First-principles data

Within DFT-PBE, Cu2Lu (Imma, no. 74) is found to have a modulus of elasticity in shear of 26.1 GPa and a Young's modulus of 71 GPa.
Cs4Cu2Fe4O9 (P-1) was studied in r2SCAN+rVV10, where its magnetic moment per atom equals 0.00 μ_B/atom.